Simulation summary

- triclinic NaY11Zr3TcO24 [P1]: DFT (r2SCAN) bulk elastic modulus 139 GPa
- tetragonal Tc9Al8Ge10 (technetium aluminum germanide) [I4mm], interstitial hydrogen atom: DFT (r2SCAN) binding energy of a single interstitial H atom -1.09 eV, effective volume of one added hydrogen atom 3.4 Å3, ΔM_tot of the cell on adding one H atom 0.00 μB